First-principles data

PBE+D3(BJ) run on BiSbS2I2 (Pmn21), +0.5% uniaxial strain along [100] finished: lattice constant a = 4.121 Å, b = 8.432 Å, c-axis lattice parameter = 10.16 Å, ρ = 6.103 g/cm^3, average distance from each atom to its closest neighbor = 2.772 Å, min. Bi–1NN distance = 2.645 Å
PBEsol run on CoS2 (Pa-3) finished: lattice constant a = 5.397 Å, ρ = 5.199 g/cm^3, average distance from each atom to its closest neighbor = 2.206 Å, min. Co–1NN distance = 2.252 Å, longest center-to-vertex distance in the Co coordination polyhedron = 2.252 Å [lab value: a = 5.53 Å (cP12), density 4.821 g/cm³ (cattierite)]
PBEsol run on Sr2HfTiO6 (Pmm2) finished: lattice constant a = 4.011 Å, b = 7.932 Å, c-axis lattice parameter = 4.058 Å, ρ = 6.400 g/cm^3, average distance from each atom to its closest neighbor = 2.087 Å, min. Ti–1NN distance = 1.838 Å
r2SCAN run on PbCdSeTe (R3m), at 4.5 GPa finished: lattice constant a = 4.231 Å, c-axis lattice parameter = 20.66 Å, ρ = 8.181 g/cm^3, average distance from each atom to its closest neighbor = 2.916 Å, min. Se–1NN distance = 2.831 Å, longest center-to-vertex distance in the Se coordination polyhedron = 3.025 Å
PBE run on FeCoAgPb (F-43m), under 6 GPa finished: lattice constant a = 6.324 Å, ρ = 11.29 g/cm^3, average distance from each atom to its closest neighbor = 2.738 Å, min. Ag–1NN distance = 2.738 Å, longest center-to-vertex distance in the Ag coordination polyhedron = 2.738 Å, ΔV/V_0 = -5.489 %
r2SCAN run on Zr2Nb2CN3 (I4/mmm), at 10 GPa finished: lattice constant a = 4.483 Å, c-axis lattice parameter = 8.946 Å, ρ = 7.799 g/cm^3, average distance from each atom to its closest neighbor = 2.197 Å, average nearest-neighbor distance at the 6-coordinate Zr site = 2.240 Å
PBE run on Er3Co11C4 (P6/mmm) finished: lattice constant a = 4.991 Å, c-axis lattice parameter = 9.501 Å
PBEsol run on CoPtNi4Cu2 (P3m1), under 5 GPa finished: lattice constant a = 2.531 Å, c-axis lattice parameter = 32.36 Å, ρ = 11.39 g/cm^3, average distance from each atom to its closest neighbor = 2.438 Å, min. Ni–1NN distance = 2.390 Å, longest center-to-vertex distance in the Ni coordination polyhedron = 2.635 Å
PBE run on high-temperature clinoenstatite (MgSiO3) (C2/c) finished: lattice constant a = 9.512 Å, b = 8.940 Å, c-axis lattice parameter = 5.057 Å, ρ = 3.183 g/cm^3, average distance from each atom to its closest neighbor = 1.714 Å, conventional unit-cell parameter β = 103.0 ° [lab value: MgSiO3 (enstatite, Pbca): density 3.2 g/cm³ (approximate value)]
PBE run on TaWMo (P3m1) finished: lattice constant a = 4.536 Å, c-axis lattice parameter = 2.796 Å, ρ = 15.36 g/cm^3, average distance from each atom to its closest neighbor = 2.768 Å
r2SCAN run on NbO2 (I41/amd), under uniaxial strain of -1% in the [110] direction finished: lattice constant a = 4.006 Å, c-axis lattice parameter = 8.809 Å, ρ = 5.869 g/cm^3, average distance from each atom to its closest neighbor = 2.004 Å, min. O–1NN distance = 2.004 Å, longest center-to-vertex distance in the O coordination polyhedron = 2.153 Å [lab value: unstrained NbO2 (I41/a): density 5.9 g/cm³ (single crystal, 293 K)]
PBEsol run on WMoRu2Co4 (Amm2), +1% (001) biaxial strain finished: lattice constant a = 4.180 Å, b = 5.233 Å, c-axis lattice parameter = 8.917 Å, ρ = 12.22 g/cm^3, average distance from each atom to its closest neighbor = 2.518 Å, min. Co–1NN distance = 2.505 Å
PBEsol run on CuInPI (I212121) finished: lattice constant a = 5.747 Å, b = 6.010 Å, c-axis lattice parameter = 12.19 Å, ρ = 5.307 g/cm^3, average distance from each atom to its closest neighbor = 2.418 Å, min. I–1NN distance = 2.719 Å
PBE run on Co2PtPd (Cmmm) finished: lattice constant a = 5.361 Å, b = 7.456 Å, c-axis lattice parameter = 2.679 Å, ρ = 13.01 g/cm^3, average distance from each atom to its closest neighbor = 2.658 Å
r2SCAN+D3(BJ) run on Mo4S3Se4Te (Cm) finished: lattice constant a = 26.54 Å, b = 3.279 Å, c-axis lattice parameter = 5.672 Å, ρ = 6.361 g/cm^3, average distance from each atom to its closest neighbor = 2.471 Å, conventional unit-cell parameter β = 102.3 °
PBEsol run on ScLuGa2O6 (P-3m1), under 5 GPa finished: lattice constant a = 3.326 Å, c-axis lattice parameter = 11.55 Å, ρ = 6.830 g/cm^3, average distance from each atom to its closest neighbor = 1.963 Å, average nearest-neighbor distance at the 5-coordinate Ga site = 1.917 Å